Calculated properties

1. α-quartz GeO<sub>2</sub> in No. 152, migration of the Sn interstitial, path: the lowest for long-range travel along one line, charge +4: GGA-PBEsol (remark: depends on the cell's size; a rival form or path lies close; not checked against measurements) lowest principal value of the saddle's elastic dipole less the ground state's orientation average (positive if it expands the crystal) -4.3 eV, middle principal value of the saddle's elastic dipole less the ground state's orientation average (positive if it expands the crystal) 2.4 eV, highest principal value of the saddle's elastic dipole less the ground state's orientation average (positive if it expands the crystal) 4.1 eV
2. amorphous In-Ga oxide (In:Ga = 1:1), O atom (of a hydroxyl; neighbours Ga at 2.15 Å (which has 5 O), In at 2.16 Å (5 O), In at 2.35 Å (6 O); H at 0.979 Å; 0.98 Å from the defect) at interstitial H (charge +1; as a hydroxyl; nearest metals Ga at 2.5 Å, In at 2.6 Å, In at 2.9 Å, Ga at 3.1 Å and Ga at 3.2 Å): HSE06 on r2SCAN geometries (remark: such values missed their lab check; a learned potential made the glass) quadrupole coupling C_Q of ¹⁷O -5.93 MHz, field-gradient asymmetry η 0.82
3. oxygen vacancy (V_O) in the vicinity of the GeO<sub>2</sub>/Ge(001) interface, 1.9 Å into the amorphous GeO2 from interface 1, total charge 0, reaction: Ge-Ge + H2O → Ge-OH + H-Ge: HSE06 hybrid DFT (remark: one path at one site in one model; may include a change elsewhere in the stack; more than one step, with one saddle converged; the products have a lower arrangement; not checked against measurements) reverse barrier 1.03 eV
4. HCOO on the (321) surface of molybdenum precovered with 6.3 bromine atoms per nm², 1.11 nm² cell: rev-vdW-DF2 shortest bond from adsorbate O to surface Mo 2.09 Å, longest O-C bond length within the adsorbate 1.27 Å, C-H bond length within the adsorbate 1.10 Å
5. Pt<sub>2</sub>Al<sub>3</sub> in No. 164, suspended (0001)-oriented film, 0.52 nm in thickness,, 5 atomic layers, both faces Al-terminated and cut 0.97 Å above the next Pt layer, 300 K, current along [1-100]: PBEsol + non-self-consistent spin-orbit coupling on rescaled r2SCAN geometries (remark: not checked against measurements) ballistic conductance per width (Fermi level shifted by -0.2 eV) 4.06 G₀/nm, ballistic conductance per width (Fermi level shifted by -0.1 eV) 4.97 G₀/nm, ballistic conductance per width (Fermi level shifted by +0.1 eV) 3.25 G₀/nm, ballistic conductance per width (Fermi level shifted by +0.2 eV) 2.64 G₀/nm
6. gaseous InMe2(NMe3), name: dimethyl(trimethylamine)indium: binary-encounter-Bethe (BEB) theory on G0W0 levels//ωB97X-D3(BJ) (remark: not checked against measurements) total electron-impact ionization cross section at 50 eV 22.5 Å², total electron-impact ionization cross section at 70 eV 23.6 Å², total electron-impact ionization cross section at 100 eV 22.8 Å², total electron-impact ionization cross section at 200 eV 18.1 Å², total electron-impact ionization cross section at 500 eV 10.7 Å², total electron-impact ionization cross section at 1000 eV 6.50 Å²
7. Mg<sub>3</sub>CdTe<sub>4</sub> in No. 215, Cu<sub>i</sub>, an ordered alloy: HSE06 hybrid DFT (remark: a lower state may be missing; spin-orbit coupling matters here, and is left out; less sure for a partly filled d or f shell; the host's gap may be too narrow; this method missed its lab check) transition level above valence band (+1/-1) 2.51 eV, transition level below conduction band (+1/-1) 0.24 eV
8. single N adatom on the W(211) surface: GGA-PBEsol (remark: not checked against measurements) adsorption energy from the free atom (negative if bound) -7.219 eV
9. gaseous ZnEt(NiPr2), name: (diisopropylamido)(ethyl)zinc: G0W0@ωB97X-D3(BJ)//ωB97X-D3(BJ) (remark: not checked against measurements) binding energy of occupied level 26 (counted from the highest, with levels of like energy grouped) 24.8 eV, binding energy of occupied level 27 (counted from the highest, with levels of like energy grouped) 27.1 eV
10. non-crystalline HfF<sub>4</sub>, ligand transfer F* + CCl4 → Cl* + CFCl3, which hands Cl to a top Hf atom (originally bonded to 6 F), 1.39 nm² cell: RPBE//r2SCAN+rVV10 (remark: not checked against measurements; one site of one small amorphous model) adsorption energy before reaction (negative if bound) 0.41 eV, reaction energy (from the separated reactants to the separated products) 0.11 eV, reaction energy (from the separated reactants to the adsorbed products, before desorption) 0.90 eV, desorption energy of the gaseous product -0.78 eV
11. InAlP2 (P-4m2) with Ge on 1.56% of the P sites (3.4×10²⁰ cm⁻³), ordered alloy, periodic array of neutral dopants, at the undoped r2SCAN lattice, no spin-orbit coupling: TASK on r2SCAN geometries (remark: not checked against measurements; other states lie between the host-like edges; the band edge that is followed isn't the host's outermost in this method) theoretical change in the band gap on doping (between the host-like band edges) -0.051 eV
12. a shorted capacitor of polar (Pca21) Hf0.5Zr0.5O2 (001) between Si-ended CoSi2(001) electrodes, 8 cation planes thick, ordered alloy, fluorite-type CoSi2 strained to fit the film, abrupt single-domain model, polarization counted from cubic fluorite, with 1/2 O removed for each outermost cation at its top interface, polarized toward the top interface: TASK on r2SCAN+rVV10 geometries (remark: the same calculation in HSE06 missed its lab check; the electrode is strained by up to 5.1%) electron barrier (interface that the polarization points away from) 1.83 eV, electron barrier (interface that the polarization points toward) 1.58 eV, hole barrier (interface that the polarization points away from) 3.49 eV, hole barrier (interface that the polarization points toward) 3.74 eV
13. zincblende GaAs, O<sub>As</sub>-Sn<sub>Ga</sub> pair, charge +1, spin 1/2, about C3v symmetry, nucleus: Sn with 3 As at 2.61 Å and 1 O at 2.97 Å, part of the defect and with the most spin: HSE06 hybrid DFT (remark: this charge is never the stable one) net spin on the atom (in its Voronoi cell) 0.394 electrons, net s spin on the atom (in its PAW sphere) 0.105 electrons, net p spin on the atom (in its PAW sphere) 0.180 electrons, net d spin on the atom (in its PAW sphere) -0.002 electrons, net f spin on the atom (in its PAW sphere) 0.002 electrons
14. gaseous RhCl(NH2), name: amidochlororhodium: binary-encounter-Bethe (BEB) theory on G0W0 levels//ωB97X-D3(BJ) (remark: not checked against measurements; a ground state's spin is unsure) electron-impact ionization rate coefficient (Maxwellian electrons, kT = 2 eV) 5.5e-16 m³/s, electron-impact ionization rate coefficient (Maxwellian electrons, kT = 3 eV) 3.9e-15 m³/s, electron-impact ionization rate coefficient (Maxwellian electrons, kT = 5 eV) 2.2e-14 m³/s, electron-impact ionization rate coefficient (Maxwellian electrons, kT = 10 eV) 1e-13 m³/s
15. the reaction SiBr* + H* → HBr* + Si* on Mo/Si-terminated tetragonal MoSi2(110): harmonic transition-state theory on optB88-vdW//rev-vdW-DF2 (remark: the same calculation in rev-vdW-DF2 missed its lab check on barriers; the path's real top is probably higher; only an estimate, as no saddle converged) log10 of the forward rate constant in s⁻¹ (200 °C, per site at unit coverages) -0.7, log10 of the forward rate constant in s⁻¹ (300 °C, per site at unit coverages) 1.6, log10 of the forward rate constant in s⁻¹ (400 °C, per site at unit coverages) 3.2, log10 of the backward rate constant in s⁻¹ (300 °C, per site at unit coverages) 9.2
16. gas-phase protolysis Mo(CH2CHCH2)Cp(CO)2 + (CH3)3CNH2 → Mo((CH3)3CNH)Cp(CO)2 + CH3CHCH2: transition-state theory with Eckart tunneling on PW6B95-D3(BJ)//ωB97X-D3(BJ) (remark: the same calculation in ωB97M-V missed its lab check on rates) log10 of the rate constant in cm³ molecule⁻¹ s⁻¹ (100 °C, high-pressure limit) -33.3, log10 of the rate constant in cm³ molecule⁻¹ s⁻¹ (200 °C, high-pressure limit) -29.7, log10 of the rate constant in cm³ molecule⁻¹ s⁻¹ (300 °C, high-pressure limit) -27.2, log10 of the rate constant in cm³ molecule⁻¹ s⁻¹ (400 °C, high-pressure limit) -25.4